Computed values

| Crystal | Space group | Theory | ω_p (maximum over directions) [eV] | Range of the plasma energy ħω_p over all directions (highest minus lowest) [eV] |
|---|---|---|---|---|
| Lu₂IrH₂ | I4/mmm | r2SCAN+rVV10 | 4.47 | 0.78 |